Computed values

We ran PET-OMat-S (machine-learned potential) on Sc4Pt2PdNi in R-3m and found that its polycrystalline shear modulus in the Voigt-Reuss-Hill approximation is 37.21 GPa, its VRH Young's modulus is 101.4 GPa, its C$_{11}$ is 181.2 GPa, its C$_{12}$ is 98.52 GPa, its C$_{13}$ is 87.66 GPa and its C$_{33}$ is 190.2 GPa.